* wurtzite GaN, Mn incorporated on the Ga sublattice adjacent to Ca incorporated on the Ga sublattice, charge 0, spin 3/2, about Cs symmetry, nucleus: Ga with 4 N at 1.93 to 1.95 Å, 3.23 Å from the atom with the most spin, mean of 2 alike: PBEsol on HSE06 geometries (remark: the sign means little, as η is near 1) ⁶⁹Ga quadrupole coupling constant 4.34 MHz